CsH2N (#1), oxygen incorporated on the nitrogen sublattice, 1 of 8 replaced by PBEsol => cell parameter a 4.293 Å, unit cell dimension b 4.667 Å, unit cell dimension c 4.699 Å, average distance from the dopant site to its 2 nearest neighbors 0.995 Å, ΔV/V (per-atom volumes) 8.159 %
sodium hydrogen selenide (#40), arsenic incorporated on the selenium sublattice, 1 of 16 replaced by HSE06 => cell parameter a 7.535 Å, unit cell dimension b 6.553 Å, unit cell dimension c 6.277 Å, mean dopant–nearest-neighbour distance 1.528 Å, ΔV/V (per-atom volumes) 0.840 %
zinc-blende indium(III) phosphide (#216), iridium incorporated on the indium sublattice, 1 of 16 replaced by r2SCAN => cell parameter a 5.869 Å, average distance from the dopant site to its 4 nearest neighbors 2.289 Å, ΔV/V (per-atom volumes) -1.797 %
Ba2Al7Ge (#115) by r2SCAN => cell parameter a 4.620 Å, unit cell dimension c 11.06 Å
Y6As2PTe3 (#2), chlorine incorporated on the tellurium sublattice (site 2 of 2), 1 of 9 replaced by r2SCAN => cell parameter a 4.157 Å, unit cell dimension b 8.529 Å, unit cell dimension c 9.498 Å, average distance from the dopant site to its 6 nearest neighbors 3.155 Å, ΔV/V (per-atom volumes) -0.855 %
SnSi15 (Pmm2), As substituting for Si (site 2 of 11), 1 in 30 by r2SCAN => cell parameter a 3.919 Å, unit cell dimension b 7.815 Å, average distance from the dopant site to its 4 nearest neighbors 2.442 Å, ΔV/V (per-atom volumes) 0.069 %
Nb3B2 (#127) by r2SCAN => cell parameter a 6.207 Å, unit cell dimension c 3.295 Å; vs measured: a = 6.185, c = 3.28 Å (tetragonal)
Ru2NiCuAl4 (#8), iron incorporated on the nickel sublattice, 1 of 4 replaced by r2SCAN => cell parameter a 5.790 Å, unit cell dimension b 5.791 Å, unit cell dimension c 6.748 Å, average distance from the dopant site to its 8 nearest neighbors 2.494 Å, ΔV/V (per-atom volumes) -0.354 %
Co3CuAl2 (#99) by PBEsol => cell parameter a 2.791 Å, unit cell dimension c 8.754 Å
Pd2Au2Cu (#12) by r2SCAN => cell parameter a 8.857 Å, unit cell dimension b 3.875 Å, unit cell dimension c 8.937 Å, volumetric mass density 14.52 g/cm^3, average distance from each atom to its closest neighbor 2.751 Å, lattice angle β of the conventional cell 90.38 deg
ScCoZn (#157), iridium incorporated on the cobalt sublattice (next to 6 Sc and 3 Zn), 1 of 9 replaced by r2SCAN => cell parameter a 6.654 Å, unit cell dimension c 3.581 Å, average distance from the dopant site to its 9 nearest neighbors 2.686 Å, ΔV/V (per-atom volumes) 1.295 %
BaCu6SeTe6 (#3), antimony incorporated on the tellurium sublattice (site 2 of 4), 1 of 12 replaced by r2SCAN => cell parameter a 6.951 Å, unit cell dimension b 6.973 Å, unit cell dimension c 7.016 Å, average distance from the dopant site to its 3 nearest neighbors 2.611 Å, ΔV/V (per-atom volumes) -0.292 %